At the r2SCAN level, LiCdAlP2 (space group #115) shows a crystallographic density D_x of 3.60 g/cm³ and a cohesive energy E_c of 3.14 eV atom⁻¹. At the r2SCAN level, TmLu3Al8 (space group #160) shows a crystallographic density D_x of 6.57 g/cm³, a decomposition energy ΔE_d (compound minus competing phases) of 0 meV/atom and a total density of states (TDOS) at E_F of 0.57 per eV per atom. According to rev-vdW-DF2, Ac6GeTe5 (space group #164) has a crystallographic density D_x of 7.84 g/cm³, a decomposition energy ΔE_d (compound minus competing phases) of 30 meV/atom and a total density of states (TDOS) at E_F of 0.42 per eV per atom. According to r2SCAN, Ti29N30 (space group P-1) has a crystallographic density D_x of 5.31 g/cm³, a decomposition energy ΔE_d (compound minus competing phases) of -2 meV/atom, a cohesive energy E_c of 6.66 eV atom⁻¹ and a total density of states (TDOS) at E_F of 0.37 per eV per atom. According to r2SCAN, In2(CN2)3 (space group #167) has a crystallographic density D_x of 3.75 g/cm³, a decomposition energy ΔE_d (compound minus competing phases) of -2 meV/atom and a cohesive energy E_c of 5.16 eV atom⁻¹. According to r2SCAN, Co9Ge2Si (space group #71) has a crystallographic density D_x of 8.76 g/cm³, a decomposition energy ΔE_d (compound minus competing phases) of 23 meV/atom, a cohesive energy E_c of 4.67 eV atom⁻¹ and a total density of states (TDOS) at E_F of 0.45 per eV per atom. According to r2SCAN, AuIn3O6 (space group #2) has a crystallographic density D_x of 8.56 g/cm³, a decomposition energy ΔE_d (compound minus competing phases) of 31 meV/atom and a cohesive energy E_c of 4.17 eV atom⁻¹. At the r2SCAN+rVV10 level, ordered Ba2PtHf0.5Ti0.5O6 (space group #164) shows a crystallographic density D_x of 8.22 g/cm³, a decomposition energy ΔE_d (compound minus competing phases) of -7 meV/atom and a cohesive energy E_c of 6.04 eV atom⁻¹. At the r2SCAN+U level, Cs2CuV2O8 (space group P21) shows a crystallographic density D_x of 3.76 g/cm³ and a decomposition energy ΔE_d (compound minus competing phases) of 132 meV/atom. At the r2SCAN level, KNbSi3O9 (space group #188) shows a crystallographic density D_x of 3.05 g/cm³, a decomposition energy ΔE_d (compound minus competing phases) of 5 meV/atom and a cohesive energy E_c of 6.27 eV atom⁻¹. According to r2SCAN, Y2Zn16Al (space group R3m) has a crystallographic density D_x of 7.05 g/cm³, a decomposition energy ΔE_d (compound minus competing phases) of -3 meV/atom, a cohesive energy E_c of 2.15 eV atom⁻¹ and a total density of states (TDOS) at E_F of 0.18 per eV per atom. According to r2SCAN+rVV10, ordered Cd0.25Zn0.75Te (space group #121) has a crystallographic density D_x of 5.74 g/cm³, a decomposition energy ΔE_d (compound minus competing phases) of 6 meV/atom and a cohesive energy E_c of 2.57 eV atom⁻¹. At the r2SCAN+D4 level, AlIrTe4 (space group #10) shows a crystallographic density D_x of 7.93 g/cm³, a decomposition energy ΔE_d (compound minus competing phases) of 82 meV/atom and a total density of states (TDOS) at E_F of 0.45 per eV per atom. According to r2SCAN, HfGaAlSi (space group #119) has a crystallographic density D_x of 7.82 g/cm³, a cohesive energy E_c of 4.75 eV atom⁻¹ and a total density of states (TDOS) at E_F of 0.24 per eV per atom. At the r2SCAN+rVV10 level, HfGeSe4 (space group #14) shows a crystallographic density D_x of 6.00 g/cm³, a decomposition energy ΔE_d (compound minus competing phases) of 89 meV/atom and a cohesive energy E_c of 4.43 eV atom⁻¹. At the HSEsol level, Pb8Zr7TcO24 (space group #146) shows a crystallographic density D_x of 8.33 g/cm³ and a decomposition energy ΔE_d (compound minus competing phases) of 47 meV/atom. At the r2SCAN+rVV10 level, CdIn2Te4 (space group #121) shows a crystallographic density D_x of 5.76 g/cm³, a decomposition energy ΔE_d (compound minus competing phases) of -16 meV/atom and a cohesive energy E_c of 2.85 eV atom⁻¹. Measurements on CdIn2Te4 (defect chalcopyrite, I-4) find a density of 5.9 g/cm³. At the r2SCAN level, Ti4PdZnGa10 (space group #123) shows a crystallographic density D_x of 7.29 g/cm³, a decomposition energy ΔE_d (compound minus competing phases) of 10 meV/atom, a cohesive energy E_c of 3.75 eV atom⁻¹ and a total density of states (TDOS) at E_F of 0.29 per eV per atom. At the r2SCAN+U level, LiAlCr2V2O8 (space group #36) shows a crystallographic density D_x of 4.46 g/cm³ and a decomposition energy ΔE_d (compound minus competing phases) of 17 meV/atom. According to r2SCAN+U, Cs16Li16Co7BO32 (space group P1) has a crystallographic density D_x of 4.48 g/cm³ and a decomposition energy ΔE_d (compound minus competing phases) of 24 meV/atom. At the vdW-DF-cx level, HgP2 (space group #194) shows a crystallographic density D_x of 6.66 g/cm³ and a decomposition energy ΔE_d (compound minus competing phases) of 32 meV/atom. At the r2SCAN+rVV10 level, Y5Ru2Rh2 (space group I4/mmm) shows a crystallographic density D_x of 7.40 g/cm³, a decomposition energy ΔE_d (compound minus competing phases) of -2 meV/atom, a cohesive energy E_c of 5.75 eV atom⁻¹ and a total density of states (TDOS) at E_F of 0.33 per eV per atom. According to r2SCAN, Ti3WN5 (space group #160) has a crystallographic density D_x of 6.85 g/cm³, a cohesive energy E_c of 6.36 eV atom⁻¹ and a total density of states (TDOS) at E_F of 0.30 per eV per atom. At the r2SCAN+rVV10 level, Sc2NiAl (space group #225) (no spin) shows a crystallographic density D_x of 4.16 g/cm³, a cohesive energy E_c of 4.67 eV atom⁻¹ and a total density of states (TDOS) at E_F of 0.623 per eV per atom. At the r2SCAN level, MgIn2Ge3O10 (space group #38) shows a crystallographic density D_x of 5.08 g/cm³, a decomposition energy ΔE_d (compound minus competing phases) of 103 meV/atom and a cohesive energy E_c of 4.78 eV atom⁻¹. At the r2SCAN level, BaCdO2 (space group #152) shows a crystallographic density D_x of 5.97 g/cm³, a decomposition energy ΔE_d (compound minus competing phases) of 65 meV/atom and a cohesive energy E_c of 4.19 eV atom⁻¹. At the r2SCAN level, Pt3PbSb2 (space group #63) shows a crystallographic density D_x of 13.42 g/cm³, a decomposition energy ΔE_d (compound minus competing phases) of 12 meV/atom, a cohesive energy E_c of 4.55 eV atom⁻¹ and a total density of states (TDOS) at E_F of 0.43 per eV per atom. At the r2SCAN level, HfTaB2C (space group R-3m) shows a crystallographic density D_x of 12.60 g/cm³, a cohesive energy E_c of 7.76 eV atom⁻¹ and a total density of states (TDOS) at E_F of 0.113 per eV per atom. According to r2SCAN, K24Ir8O33 (space group Fmm2) has a crystallographic density D_x of 4.36 g/cm³, a decomposition energy ΔE_d (compound minus competing phases) of 6 meV/atom and a cohesive energy E_c of 4.01 eV atom⁻¹. At the r2SCAN+U level, SrTi16V7O40 (space group #2) shows a crystallographic density D_x of 4.38 g/cm³ and a decomposition energy ΔE_d (compound minus competing phases) of 42 meV/atom. At the r2SCAN+rVV10 level, Bi2AuTe4 (space group #166) shows a crystallographic density D_x of 8.67 g/cm³, a cohesive energy E_c of 2.83 eV atom⁻¹ and a total density of states (TDOS) at E_F of 0.798 per eV per atom. According to vdW-DF-cx, ZnHPTeO6 (space group #4) has a crystallographic density D_x of 4.56 g/cm³ and a decomposition energy ΔE_d (compound minus competing phases) of 35 meV/atom.